Calculated properties

| crystal | symmetry | case | theory | remark | result | observed |
|---|---|---|---|---|---|---|
| ScNiSn | F-43m | (110) surface, 10.8 Å film | r2SCAN+rVV10 | doubtful: it includes the strain energy of another functional's geometry | surface formation energy 1.55 J/m² | - |
| Ti2TaMo2 | No. 166 | - | SCAN+rVV10 | - | DOS within ~0.2 eV of E_F 1.109 states/eV per atom | - |
| Y6GaAs2Se3 | C2/m | - | DFT (PBEsol) | doubtful: it relaxed to a cell whose proportions differ from the given one's by over 8% | DOS within ~0.4 eV of E_F 0.317 states/eV per atom | - |
| Rb4Na2BiAs | No. 12 | - | DFT (LDA) | doubtful: it includes the strain energy of another functional's geometry | formation energy from the elements -0.40 eV per atom | - |
| 9R-barium metasilicate | - | - | TASK | - | harmonic mean of the directional hole effective masses 1.988 mₑ | - |
| Fe5Pd7 (100) | No. 12 | film thickness 13.2 Å | r2SCAN+rVV10 | - | DOS within ~0.2 eV of E_F 0.680 states/eV per atom; DOS spin polarization near E_F -59.44 %; maximum spin magnetic moment on a single atom 3.470 μ_B | - |
| SbS | No. 164 | Bi(Sb) center (site 2 of 3), substitution level 1/18 | HSE06+D3(BJ) | - | theoretical energy gap between occupied and unoccupied states 0.134 eV | - |
| K2Li2RhO4 | No. 12 | - | BLYP | - | maximum spin magnetic moment on a single atom 0.584 μ_B | - |
| CaTiF6 (calcium fluorotitanate) | No. 225 | (001) facet, film thickness 8.2 Å | DFT (PBEsol) | - | E_vac − E_VBM 9.53 eV | - |
| Tl2Au4S3 | No. 59 | neutral S(i) center, supercell size: 36 atoms | SCAN0 | - | theoretical widest DOS gap near the Fermi level E_F 2.581 eV; theoretical energy gap between occupied and unoccupied states 2.581 eV | undoped Tl2Au4S3 (phase not stated): band gap 1.63 eV (direct) |
| V8Mo4Cr (110) | No. 12 | film thickness 7.6 Å | r2SCAN+rVV10 | - | surface formation energy 3.48 J/m² | - |
| Sc8MnFeCu6 | No. 69 | - | N12 | - | DOS within ~0.4 eV of E_F 1.038 states/eV per atom; DOS spin polarization near E_F -19.96 %; maximum spin magnetic moment on a single atom 2.371 μ_B | - |